| Compound | System | Functional | Result |
|---|---|---|---|
| SiH₃(NiPr₂) on β-Si₃N₄(0001) with surface coverages of 6.0 NH₂/nm² and 6.0 NH/nm² | undissociated, 0.67 molecules/nm² | r2SCAN+rVV10 | shortest non-bonded adsorbate Si to surface H distance 2.85 Å; maximum adsorption-induced Si–N bond length change 0.011 Å |
| SiH3(NMe2) adsorbed on Si(100)-(2×1), with one H on each dimer atom | undissociated, 0.85 molecules/nm² | r2SCAN+rVV10 | shortest non-bonded adsorbate Si to surface H distance 2.90 Å; maximum adsorption-induced Si–H bond length change 0.019 Å |
| Si₂H₆ on Ge(100)-(2×1) with each dimer atom capped by a single H | undissociated, 0.78 molecules/nm² | r2SCAN+rVV10 | shortest non-bonded adsorbate Si to surface H distance 2.84 Å; largest adsorption-induced change in Si-Si bond length 0.014 Å; maximum adsorption-induced Si–H bond length change 0.004 Å |